Simulation summary

When Mg₂Hf₂SbAs [Cmcm] (biaxially strained by +1% in the (001) plane) is calculated with r2SCAN, the lattice constant a is 6.051 Å, the lattice constant b is 14.57 Å, the lattice constant c is 5.964 Å, the density is 7.609 g/cm³, the mean distance to the nearest neighbour is 2.850 Å and the shortest distance from Mg to its first shell of neighbours is 2.825 Å.

We ran r2SCAN on NaF5 [I41/amd] (at 5 GPa) and found that its lattice constant a is 5.411 Å, its lattice constant c is 9.435 Å, its density is 2.836 g/cm³, its mean distance to the nearest neighbour is 1.766 Å, its shortest distance from Na to its first shell of neighbours is 2.244 Å and its longest distance from Na to its first shell of neighbours is 2.244 Å.

When C₅H₅ClIN [P2₁/m] (-0.75% uniaxial strain parallel to [001]) is calculated with HSE06+D3, the lattice constant a is 6.933 Å, the lattice constant b is 6.593 Å, the lattice constant c is 8.434 Å, the density is 2.133 g/cm³, the mean distance to the nearest neighbour is 1.242 Å and the shortest distance from N to its first shell of neighbours is 1.047 Å.

We ran r²SCAN+rVV10 on Mo₂Br₇Cl [Cm] and found that its lattice constant a is 12.11 Å, its lattice constant b is 6.876 Å, its lattice constant c is 8.595 Å, its density is 4.894 g/cm³, its mean distance to the nearest neighbour is 2.474 Å and its β of the conventional cell is 131.7 °.

We ran r2SCAN on SrCaSb [I4/mmm] and found that its lattice constant a is 4.898 Å, its lattice constant c is 17.37 Å, its density is 3.977 g/cm³ and its mean distance to the nearest neighbour is 3.356 Å.

We ran r2SCAN on K2BaPtO4 [I-4m2] and found that its lattice constant a is 6.300 Å, its lattice constant c is 6.998 Å, its density is 5.675 g/cm³, its mean distance to the nearest neighbour is 2.233 Å, its shortest distance from K to its first shell of neighbours is 2.526 Å and its longest distance from K to its first shell of neighbours is 2.848 Å.

When Ru₂Al₃ [I4/mmm] (at p = 7.5 GPa) is calculated with r2SCAN, the lattice constant a is 3.044 Å, the lattice constant c is 14.07 Å, the density is 7.210 g/cm³, the mean distance to the nearest neighbour is 2.515 Å, the shortest distance from Ru to its first shell of neighbours is 2.489 Å and the longest distance from Ru to its first shell of neighbours is 3.044 Å.

We ran rVV10 on Zr₂S₃Se [Fmm2] (at p = 4 GPa) and found that its lattice constant a is 6.173 Å, its lattice constant b is 9.175 Å, its lattice constant c is 7.959 Å, its density is 5.270 g/cm³, its mean distance to the nearest neighbour is 2.545 Å and its shortest distance from Se to its first shell of neighbours is 2.391 Å.